Calculated properties

r²SCAN + transition-state theory with r²SCAN vibrations predicts that Al₂Sc (Fd3̄m) (0.2 atomic percent excess aluminum) (remark: this method missed its lab check on diffusion in compounds; a lower path may exist) has a diffusion activation energy Q at 300 °C for net transport of entire formula units (not tracer diffusion) of 2.74 eV, a log10[Df.u. (cm² s⁻¹)] for net mass transport of complete formula units, not tracer diffusion, at 100 °C of -36.0, a log10[Df.u. (cm² s⁻¹)] for net mass transport of complete formula units, not tracer diffusion, at 300 °C of -24.0, a log10[Df.u. (cm² s⁻¹)] for net mass transport of complete formula units, not tracer diffusion, at 400 °C of -20.4, a pre-exponential factor of the net-transport (non-tracer) diffusion coefficient of whole formula units of 1 cm²/s and a Va of Df.u. (net-transport diffusivity of whole formula units, not tracer) of 0.77 atomic volumes. RPBE + transition-state theory with r²SCAN vibrations predicts that Al₃Ti (I4/mmm) (0.2 at% Al above stoichiometry, D0_22 (tI8) polymorph) (remark: the same calculation in r2SCAN missed its lab check on diffusion in compounds; a lower path may exist) has an Arrhenius activation energy of the c-axis mass-transport diffusion coefficient of complete formula units (not a tracer coefficient) at 300 °C of 4.33 eV, a lg(D∥c/(cm²/s)) for net, non-tracer transport of complete formula units, T = 100 °C of -58.8, a lg(D∥c/(cm²/s)) for net, non-tracer transport of complete formula units, T = 300 °C of -38.6 and a lg(D∥c/(cm²/s)) for net, non-tracer transport of complete formula units, T = 400 °C of -32.9. r²SCAN + transition-state theory with r²SCAN vibrations gives Al3Li (Pm-3m) (0.2 at.% excess Li) (remark: this method missed its lab check on diffusion in compounds; a lower path may exist) a diffusion activation energy Q at 300 °C for net transport of entire formula units (not tracer diffusion) of 1.76 eV, a log10[Df.u. (cm² s⁻¹)] for net mass transport of complete formula units, not tracer diffusion, at 100 °C of -24.3, a log10[Df.u. (cm² s⁻¹)] for net mass transport of complete formula units, not tracer diffusion, at 300 °C of -16.6, a log10[Df.u. (cm² s⁻¹)] for net mass transport of complete formula units, not tracer diffusion, at 400 °C of -14.3, a pre-exponential factor of the net-transport (non-tracer) diffusion coefficient of whole formula units of 0.07 cm²/s and a Va of Df.u. (net-transport diffusivity of whole formula units, not tracer) of 0.97 atomic volumes. r²SCAN + transition-state theory with r²SCAN vibrations predicts that Mo₅Si₃ (I4/mcm) (0.2 atomic percent excess silicon) (remark: this method missed its lab check on diffusion in compounds; a lower path may exist) has an in-plane (basal) diffusion activation energy Q at 300 °C for net transport of entire formula units (not tracer diffusion) of 5.17 eV, a log10 of the mass-transport (not tracer) diffusion coefficient of whole formula units in cm²/s at 100 °C in the basal plane of -70.0, a log10 of the mass-transport (not tracer) diffusion coefficient of whole formula units in cm²/s at 300 °C in the basal plane of -46.0, a log10 of the mass-transport (not tracer) diffusion coefficient of whole formula units in cm²/s at 400 °C in the basal plane of -39.3, a pre-exponential factor of the net-transport (non-tracer) diffusion coefficient of whole formula units in the basal plane of 0.3 cm²/s and a ΔV* of the net-transport diffusivity of whole formula units (not tracer), in the basal plane of 0.80 atomic volumes. RPBE + transition-state theory with r²SCAN vibrations predicts that Ni₅Al₃ (Cmmm) (off-stoichiometric with 0.2 at% extra Al, axes chosen so that a < b) (remark: the same calculation in r2SCAN missed its lab check on diffusion in compounds; a lower path may exist) has an Arrhenius activation energy of the c-axis mass-transport diffusion coefficient of complete formula units (not a tracer coefficient) at 300 °C of 2.62 eV, a lg(D∥c/(cm²/s)) for net, non-tracer transport of complete formula units, T = 100 °C of -35.9, a lg(D∥c/(cm²/s)) for net, non-tracer transport of complete formula units, T = 300 °C of -24.1 and a lg(D∥c/(cm²/s)) for net, non-tracer transport of complete formula units, T = 400 °C of -20.7. r²SCAN + transition-state theory with r²SCAN vibrations gives Ta₂Si (I4/mcm) (stoichiometric composition) (remark: this method missed its lab check on diffusion in compounds; a lower path may exist) an Arrhenius activation energy of the c-axis mass-transport diffusion coefficient of complete formula units (not a tracer coefficient) at 300 °C of 5.83 eV, a lg(D∥c/(cm²/s)) for net, non-tracer transport of complete formula units, T = 100 °C of -79.6, a lg(D∥c/(cm²/s)) for net, non-tracer transport of complete formula units, T = 300 °C of -52.1, a lg(D∥c/(cm²/s)) for net, non-tracer transport of complete formula units, T = 400 °C of -44.5, a pre-exponential factor of the net-transport (non-tracer) diffusion coefficient of whole formula units along the c axis of 0.1 cm²/s and a ΔV* of the net-transport diffusivity of whole formula units (not tracer), along c of 1.09 atomic volumes. r²SCAN + transition-state theory with r²SCAN vibrations predicts that ZrAl (Cmcm) (stoichiometric composition) (remark: this method missed its lab check on diffusion in compounds; a lower path may exist) has an Ea of the formula-unit net-transport diffusivity (not tracer) at 300 °C, ∥ a of 4.66 eV, a common logarithm of the a-axis net-transport diffusivity (not the tracer value) of whole formula units in cm²/s at 100 °C of -63.4, a common logarithm of the a-axis net-transport diffusivity (not the tracer value) of whole formula units in cm²/s at 300 °C of -41.5, a common logarithm of the a-axis net-transport diffusivity (not the tracer value) of whole formula units in cm²/s at 400 °C of -35.4, a D0 for net transport of whole formula units (not tracer), ∥ a of 0.3 cm²/s and an activation volume ΔV* of the net-transport diffusion coefficient of complete formula units along a (not a tracer coefficient) of 0.97 atomic volumes. r²SCAN + transition-state theory with r²SCAN vibrations gives CuAl2 (I4/mcm) (0.2 at.% excess Cu) (remark: this method missed its lab check on diffusion in compounds; a lower path may exist) an Arrhenius activation energy of the c-axis mass-transport diffusion coefficient of complete formula units (not a tracer coefficient) at 300 °C of 1.56 eV, a lg(D∥c/(cm²/s)) for net, non-tracer transport of complete formula units, T = 100 °C of -23.5, a lg(D∥c/(cm²/s)) for net, non-tracer transport of complete formula units, T = 300 °C of -16.2, a lg(D∥c/(cm²/s)) for net, non-tracer transport of complete formula units, T = 400 °C of -14.1, a pre-exponential factor of the net-transport (non-tracer) diffusion coefficient of whole formula units along the c axis of 0.004 cm²/s and a ΔV* of the net-transport diffusivity of whole formula units (not tracer), along c of 1.07 atomic volumes.